zincblende SiGe [F-43m] by HSEsol → computed smallest direct gap 2.526 eV
SrRhSi3 [I4mm] by DFT (PBEsol) → wavenumber of the lowest-lying optical phonon at the Brillouin zone centre (negative if imaginary) 142.3 1/cm, 300 K lattice-scattering resistivity in the basal plane 27.87 uOhm cm, c-axis electron-phonon resistivity at room temperature 23.04 uOhm cm, e-ph coupling constant 0.482, electronic MFP λe (T = 300 K) 7.083 nm
Ba4MnZn3Ge4 [I-42m] by PET-OMat-S (machine-learned potential) (remark: without LO-TO splitting) → highest phonon wavenumber at q = 0 (without LO–TO splitting) 182 1/cm
PtAg3 [Pm-3m], at 2 GPa by SevenNet-l3i5 (machine-learned potential) (remark: without LO-TO splitting) → highest phonon wavenumber at q = 0 (without LO–TO splitting) 170 1/cm
Cs2Cd2SSe2 [C2/m] by DFT (PBEsol) → hole effective mass mh* harmonically averaged over directions 0.618 mₑ, polycrystalline shear modulus in the Voigt-Reuss-Hill approximation 10.40 GPa, aggregate Young's modulus Y (VRH) 26.88 GPa, polycrystalline Poisson's ratio ν (Hill average) 0.292, polycrystalline P-wave velocity 2.672 km/s
Na3Ca3AsSb2 [P-62m] by PET-OMat-S (machine-learned potential) → wavenumber of the lowest-lying optical phonon at the Brillouin zone centre (negative if imaginary) 71.51 1/cm
TaMn4Rh [F-43m] by PET-OMat-S (machine-learned potential) → ΔEf -0.2 eV per atom
WVTiC3 [P-6] by AM05 → ΔEf -0.1 eV per atom
PdSnF6 [R-3], -0.75% biaxial strain in the (0001) plane by DFT (PBEsol) (remark: doubtful: two programs disagree under PBEsol) → atomic volume 16 Å^3/atom
Ca3S2Se [Immm] by DFT (PBEsol) → ΔEf -2.1 eV per atom
CaMg5Bi4 [P-3m1] by PET-OMAD-S (machine-learned potential) → polycrystalline shear modulus in the Voigt-Reuss-Hill approximation 20.27 GPa, aggregate Young's modulus Y (VRH) 51.82 GPa, single-crystal elastic constant C11 68.86 GPa, single-crystal elastic constant C12 31.42 GPa, single-crystal elastic constant C13 21.46 GPa, single-crystal elastic constant C33 64.90 GPa
Ge3Sb2SeTe5 [R3m] by DFT-LDA → density of states within about 0.4 eV of the Fermi energy 0.298 states/eV per atom
Zn4SeTe3 [P3m1] by r2SCAN meta-GGA (remark: without LO-TO splitting) → highest phonon wavenumber at q = 0 (without LO–TO splitting) 219 1/cm
LiCdN [R3m] by PET-OMat-S (machine-learned potential) → polycrystalline shear modulus in the Voigt-Reuss-Hill approximation 15.03 GPa, aggregate Young's modulus Y (VRH) 39.06 GPa, single-crystal elastic constant C11 50.89 GPa, single-crystal elastic constant C12 22.96 GPa, single-crystal elastic constant C13 16.72 GPa, single-crystal elastic constant C33 80.26 GPa
W2TaAl [P42/mmc] by PET-OMAD-S (machine-learned potential) → single-crystal elastic constant C44 88.10 GPa, polycrystalline Poisson's ratio ν (Hill average) 0.288, polycrystalline P-wave velocity 4.895 km/s, aggregate shear-wave velocity VS 2.670 km/s, θD from the mean sound velocity 353.6 K
HfTi3Ga4Sb4 [I4mm] by HSE06 hybrid DFT → density of states within about 0.4 eV of the Fermi energy 0.596 states/eV per atom
LiZnAs [P63mc] by PBEsol+D3(BJ) → atomic volume 16 Å^3/atom
LaY2Tl3S3TeSe2 [Cm] by r2SCAN meta-GGA (remark: doubtful) → CBM effective mass 1.78 mₑ
GaAl7N4P4 [R3m] by DFT (PBEsol) → atomic volume 15 Å^3/atom
Y3PBi2 [P-3m1] by MACE-MPA-0 (machine-learned potential) → atomic volume 28 Å^3/atom
Ti4AuAsN2 [P-6m2] by DFT (PBEsol) → density of states within about 0.2 eV of the Fermi energy 0.473 states/eV per atom, polycrystalline shear modulus in the Voigt-Reuss-Hill approximation 83.37 GPa, aggregate Young's modulus Y (VRH) 218.6 GPa, single-crystal elastic constant C11 283.9 GPa, single-crystal elastic constant C12 139.5 GPa, single-crystal elastic constant C13 138.5 GPa
Pd3AuZn4 [P4/mmm] by DFT (PBEsol) → wavenumber of the lowest-lying optical phonon at the Brillouin zone centre (negative if imaginary) 53.41 1/cm, 300 K lattice-scattering resistivity in the basal plane 8.774 uOhm cm, c-axis electron-phonon resistivity at room temperature 6.181 uOhm cm, e-ph coupling constant 0.323, electronic MFP λe (T = 300 K) 18.20 nm
NbCu2 [Immm], on the lattice of NbNi2 by DFT (PBEsol) → mean NN distance 2.533 Å, mean bond length between the Cu site and its 12 nearest neighbours 2.612 Å
Zr3HfCu2 [P4/mmm] by DFT (PBEsol) → bulk modulus B0 118 GPa